PET-OMAD-S (machine-learned potential) run on wurtzite GaAs [No. 186] finished: G_VRH = 36.72 GPa, Young's modulus (Voigt–Reuss–Hill average) = 92.71 GPa, c11 = 118.2 GPa, c12 = 47.30 GPa, c13 = 27.87 GPa, c33 = 142.7 GPa [experiment: GaAs (F-43m): shear modulus = 48.7 GPa, Young's modulus = 123 GPa]